Calculations on a vacuum-separated HfO$_2$ (100) slab containing 6 cation planes and constructed from the non-centrosymmetric orthorhombic structure (space group Pca2_1) (polar axis c, 1×2 cell, bare, doped with 1 Ca for Hf and 1 O vacancy per 51 Å² cell, dopants in the outermost cation layer) with LDA on r²SCAN+rVV10 geometries (remark: the same calculation in r2SCAN+rVV10 missed its lab check; the doped film is only metastable; the doped film is only metastable with the dopants in the middle; includes a rearrangement of a face with the dopants in the middle) yield a Ca dopant segregation energy referenced to the mid-film position, negative for favorable segregation of -1.501 eV per Ca.